Calculated properties

At the PBE0-D3(BJ) level, the gas-phase reaction Sb(OMe)3 + H2O → Sb(OH)(OMe)2 + MeOH (remark: not checked against measurements; the barrier from the reactants' complex may be much higher) shows a single-step enthalpy barrier at 298 K from separated reactants of 29.3 kJ mol⁻¹ and a ΔS‡ (298 K, 1 bar), one step, relative to separated reactants of -162 J/(mol K).
At the r2SCAN level, an ordered alloy with Ti on 1 of 16 Si sites in elemental silicon (Si) [Fd-3m, no. 227] (F-43m Si15Ti cell, zero net charge, (111)[11-2] shear deformation with all other strains free to relax) (remark: the structure may change to another form before the highest stress) shows a strain along the plane normal under 21% shear of -0.2 %, a strain along the plane normal under 21.4% shear of -0.4 %, a strain along the plane normal under 21.8% shear of -0.6 %, a strain along the plane normal under 22.5% shear of -0.5 %, a strain along the plane normal under 23.5% shear of -0.7 % and a strain along the plane normal under 24.5% shear of -0.9 %.
At the DD-PBE0 level, interstitial F in amorphous In-Ga-Zn oxide (In:Ga:Zn = 3:1:2) (at a site where it rests at charge -1 as a fluoride ion, with F bonded to Ga at 2.06 Å, In at 2.07 Å, Zn at 2.35 Å, Fermi level at the conduction band minimum, against ½F2) (remark: a learned potential made the glass; not checked against measurements; one site in one model) shows an energy of formation for charge state -1 of -3.12 eV.
According to rev-vdW-DF2//r2SCAN+rVV10, the reaction C2H5O* + H* → EtOH at a full inhibitor layer of ethanol (bound by EtOH + OH* → C2H5O* + H2O; 3.4 per nm²) on amorphous SiO2 with 4.1 OH per nm² (1.45 nm² cell) (remark: r2SCAN+rVV10 missed its lab check on layers' densities and losses; one patch of a glass that a learned potential made; the slab has a lower form) has a reaction energy to the separated products of 2.04 eV.
According to PBE0-D3(BJ)/SMD//B3LYP-D4 with no outer waters, the aqueous-phase ligand substitution [Co(H2O)6]²⁺ + C4H4O5²⁻ → [Co(C4H4O5)(H2O)3] + 3 H2O (ligand, in any protonation state: L-malate) (remark: the same calculation in ωB97M-V/SMD missed its lab check; the method's mean absolute error on like measurements is 8.8 log units) has a log10 of the association constant at 25 °C of 13.6.
According to r2SCAN+rVV10, the reaction H2O → OH* + H* (dissociative adsorption) on bare amorphous InGaZnO4 (1.16 nm² cell) (remark: not checked against measurements; one patch of a glass that a learned potential made) has a reactant E_ad (negative for exothermic adsorption) of -1.47 eV, a reaction energy ΔE (separated reactants → product) of -1.50 eV and a reaction energy (from the separated reactants to the product, at the best site found) of -1.68 eV.
According to ωB97M-V/SMD//B3LYP-D4 with no outer waters, the aqueous equilibrium [TiF6]²⁻ + F⁻ ⇌ [TiF7]³⁻ (remark: this method missed its lab check; the method's mean absolute error on like measurements is 8.1 log units) has a log10 of the association constant at 25 °C of -17.2 and a standard Gibbs energy of reaction (Δ_rG°) at 25 °C of 97.9 kJ mol⁻¹.
At the ωB97X-D3(BJ) level, gaseous SiF3(OH)⁺ (doublet, cation of: trifluoro(hydroxy)silane) shows a stockholder (Hirshfeld) charge on Si of 0.84 e, a Hirshfeld partial charge on each fluorine atom of -0.10 e, a hydroxo ligand Hirshfeld charge q(OH) of 0.46 e, a Hirshfeld ρ_s(Si) of 0.03, an integrated spin density on each F atom (Hirshfeld partitioning) of 0.03 and a Hirshfeld spin population of the OH ligand of 0.93.
At the r2SCAN with semicore states level, an O atom (bonded to 1 In and 3 Zn at 1.96 to 2.23 Å) in amorphous InGaZnO_x (In/Ga/Zn molar ratio 1/1/2) (defect-free, melt-quenched sample 1) (remark: such values missed their lab check; a learned potential made the glass) shows an electric quadrupole coupling constant C_Q of the O-17 nucleus of -2.56 MHz.
At the PBEsol + harmonic transition-state theory on rescaled r2SCAN geometries and vibrations level, diffusion of interstitial hydrogen in titanium(IV) carbide (TiC) [Fm-3m, no. 225] (in H2 at 1 bar, quantum tunnelling not included, treated as a dilute solid solution with no compound phases) (remark: not checked against measurements) shows a log₁₀ of the permeability Φ (atoms m⁻¹ s⁻¹) at 100 °C of 4.5, a log₁₀ of the permeability Φ (atoms m⁻¹ s⁻¹) at 400 °C of 11.2 and a log₁₀ of the permeability Φ (atoms m⁻¹ s⁻¹) at 800 °C of 14.3.
According to ωB97M-V without VV10//ωB97X-D3(BJ), gaseous RuH(CO)2 (name: dicarbonylhydridoruthenium) has a dipole moment of 1.97 D.
At the transition-state theory on rev-vdW-DF2//r2SCAN+rVV10 level, MoO2Cl2 adsorbed on a full inhibitor layer of ethanol (bound by EtOH → C2H5O* + ½ H2; 4.2 per nm²), less one molecule per cell, on Pt(111) (clean surface) (A = 1.67 nm² per cell) (remark: not checked against measurements; with estimated vibrations) shows an Arrhenius E_a for molecular desorption at 400 °C of 0.63 eV, a base-10 logarithm of the rate constant for desorption of the intact molecule in s⁻¹ at 250 °C of 10.8, a base-10 logarithm of the rate constant for desorption of the intact molecule in s⁻¹ at 400 °C of 12.2 and a base-10 logarithm of the rate constant for desorption of the intact molecule in s⁻¹ at 550 °C of 13.0.